Calculated properties

According to rev-vdW-DF2, Al(CH3)3/Al3Ti(110) (Al termination, N(CH3)2 precoverage 3.6 nm⁻²) (slab cell with a surface area of 1.4 nm²) (remark: an adsorbed state may be short-lived; it may split as it lands) has a Al-C bond length within the adsorbate of 1.97 Å.